DFT results

Compound	Symmetry	System	Method	Computed band gap [eV]
orthorhombic CoRuZrSi2	F222	-	GGA-PBEsol	0.00
BaAl2V2O8	P-3	on the lattice of BaAl2Zr2O8	r²SCAN	0.00